DFT results

Bi2C2O10S in P-42_1m by DFT-r2SCAN → ε(0) 12.3
Rh6LiSiB3 in P-6m2 by isotropic Eliashberg theory in PBEsol → isotropic Migdal–Eliashberg critical temperature 1.3 K
scandium zirconium molybdenum carbide (ScZrMo2C4) in P-3m1 by DFT-PBEsol → volume 11.0 Å³ per atom
neodymium cobalt aluminum oxide (Nd2CoAlO6) in R-3 by r2SCAN+U (remark: 4f moments left out) → total magnetic moment per atom 0.00 μB per atom
SrCdSbP in P4/nmm by r2SCAN+rVV10 → density 5.63 g/cm³, formation energy with respect to competing phases 76 meV per atom, cohesive energy of the solid 3.10 eV per atom, total DOS at the Fermi energy 0.11 per eV per atom
aluminum sulfide (Al2S3) in R-3c by r2SCAN+rVV10 → effective mass of electrons 0.48 m_0
WZnO2Cl4 in Cm by DFT-HSE06 → calculated bandgap 2.81 eV
lithium zinc phosphide (Li4ZnP2) in R3m by a calculation of effective masses (r2SCAN on HSE06's structure, without spin-orbit coupling) → smallest principal effective mass of holes 0.20 m_0, maximum eigenvalue of the hole effective-mass tensor 0.98 m_0, energy separation to the next band at the valence band maximum 0.08 eV, closest approach in energy of the next band to the lowest conduction band in the vicinity of the CBM 0.35 eV, minimum VB1–VB2 splitting over states near the VBM 0.00 eV
Bi3TeI in R3m by rev-vdW-DF2 → total magnetic moment per atom 0.00 μB per atom
hafnium indium boride (Hf2InB) in P6_3/mmc by DFT-r2SCAN → volume 19.0 Å³ per atom
strontium tantalum oxide (SrTa2O6) in P4/mmm by DFT-HSE06 → calculated minimum direct energy gap 4.25 eV, density 7.39 g/cm³, formation energy with respect to competing phases 22 meV per atom [experimental value: SrTa2O6 (orthorhombic, Pnma): band gap = 4.4 eV]
calcium gallium silicide (Ca4Ga3Si5) in P-6m2 by r2SCAN, from the Fermi surface → direction-averaged plasma frequency 3.85 eV
iron manganese silicide (Fe2MnSi) in P4/mmm by DFT-PBEsol → phonon-limited electrical resistivity at room temperature in the lowest-resistivity direction 30.68 μΩ·cm, mean spin polarisation of the phonon-limited current 6 %, magnitude of the average transport spin polarization (electron–phonon scattering only) 6 %, phonon-limited current spin polarization P, maximized over direction 9 %
copper scandium telluride (CuScTe2) in R3m, temperature: 300 by self-consistent phonons (a learned potential corrected by r2SCAN, on DFT's structure as the potential relaxed it when warm) → lowest static phonon frequency in the supercell at room temperature (SCPH, r2SCAN-corrected potential) 30 1/cm, static ω of the softest cell-doubling phonon (T = 300 K, SCPH, r²SCAN-corrected ML potential) 30 1/cm, static frequency of the lowest-lying zone-centre optic mode at room temperature by SCPH with an interatomic potential corrected to the r2SCAN level 64 1/cm, SCPH static frequency of the lowest Γ-point optical mode (if polar) at room temperature with an r2SCAN-corrected MLIP 64 1/cm, degree of anharmonicity at room temperature (SCPH, machine-learned potential corrected to r2SCAN) 0.27, equilibrium volume at room temperature (SCPH, r2SCAN-corrected MLIP) 26.71 Å³ per atom
K2PoF6 in P-31m by DFT-r2SCAN → formation enthalpy -2.69 eV per atom
sodium silver arsenide (Na2AgAs) in Cmcm by DFT-r2SCAN → ε_∞ 9.65
strontium calcium lead sulfide (SrCaPb2S4) in P2_1/m by DFT-r2SCAN → density 5.34 g/cm³, formation energy with respect to competing phases 16 meV per atom, cohesive energy of the solid 4.22 eV per atom
sodium gold telluride (NaAuTe) in P2_1/m by DFT-r2SCAN → density 6.43 g/cm³, formation energy with respect to competing phases 15 meV per atom, cohesive energy of the solid 2.87 eV per atom
cesium lanthanum lutetium sulfide (Cs2LaLuS4) in P-3m1 by DFT-r2SCAN → ε_∞ 4.62
lutetium ruthenium carbide (LuRuC) in P4_2/mmc by r2SCAN+rVV10, from the Fermi surface → direction-averaged plasma frequency 4.92 eV
Au2Zn in I4/mmm by DFT-r2SCAN → α_sol (flat surface) 19 %, negative of the ratio of the real to the imaginary part of the permittivity at 633 nm 3.02, R at 633 nm 87 %, luminous transmittance in daylight (10 nm film) 43 %
Zr2SbI2 in P-3m1 by DFT-PBE → formation enthalpy -0.71 eV per atom
potassium sodium indium phosphide (K2NaInP2) in Ibam, temperature: 300 by Boltzmann equation in PET-MAD, on a structure that the potential relaxed and DFT didn't → direction-averaged lattice thermal conductivity at room temperature from the phonon BTE with a machine-learning interatomic potential 1.93 W/m·K, largest principal value of the lattice thermal conductivity tensor at room temperature (machine learning interatomic potential, phonon BTE) 2.41 W/m·K, lattice thermal conductivity along the least conductive direction at room temperature (BTE, machine-learned potential) 1.41 W/m·K, highest-to-lowest directional ratio of lattice thermal conductivity κ_l at room temperature obtained by solving the BTE with a machine learning potential (MLP) 1.72, Tr(κ_L)/3 of the isotope-pure crystal at room temperature from the phonon Boltzmann equation with an ML interatomic potential 1.94 W/m·K, mean ratio of phonon linewidth to phonon frequency at room temperature from the Boltzmann equation with MLIP force constants 2.2 %
AlSrHO2 in Ima2 by DFT-r2SCAN → formation enthalpy -2.48 eV per atom
CsCuCdI6 in P2 by r2SCAN+rVV10 with independent particles and HSE06's gap, at long wavelengths → long-wavelength birefringence in the independent-particle approximation 1.392, long-wavelength refractive index (IPA) 2.49
erbium scandium oxide (ErSc3O6) in Ibca by DFT-r2SCAN → density 5.30 g/cm³, formation energy with respect to competing phases 20 meV per atom
B3P4N3Se2 in P3 by DFT-r2SCAN → density 2.06 g/cm³, cohesive energy of the solid 4.98 eV per atom
hafnium titanium sulfide (HfTi2S6) in R-3 by DFT-r2SCAN (remark: without LO-TO splitting) → highest optical phonon frequency at Γ 353 1/cm
CdTl2SiTe4 in I-42m by r2SCAN+rVV10 → ε(0) 24.3
Hg3Ta2O2F8 in P1 by r2SCAN+rVV10 → volume 16.2 Å³ per atom
KTh2Se6 in Immm by DFT-PBEsol → PBEsol temperature derivative of pressure at constant volume and 300 K 1.75 MPa/K, adiabatic compression heating coefficient at room temperature calculated with PBEsol 10.5 K/GPa
Ba2(O2)F2 in C2/m by DFT-r2SCAN → volume 18.1 Å³ per atom